Compound & Space group & System & Theory & Remark & Result \\
\hline
Cs2Ge3Te5 & C2/m & (010) surface, 8.7 Å film & LDA & doubtful: it includes the strain energy of another functional's geometry & surface energy 0.3 J/m2 \\
SrMgSn & Pnma, No. 62 & - & LDA & doubtful: it includes the strain energy of another functional's geometry & formation energy -0.6 eV/atom \\
Ti4RuFe3 & P4/mmm & (110) surface, 10.4 Å film & r2SCAN+rVV10 & - & work function 4.7 eV \\
(110) ScPd$_{2}$Pb surface & Fm$\bar{3}$m, No. 225 & 7.0-Å-thick slab & r2SCAN+rVV10 & - & work function 4.2 eV \\